Calculated properties

Crystal, Symmetry, Theory, Computed band gap [eV], lab value
rock-salt magnesium selenide, "Fm-3m, no. 225", PBE0, 3.4, "MgSe (zinc blende, F-43m): band gap = 4.05 eV (300 K)"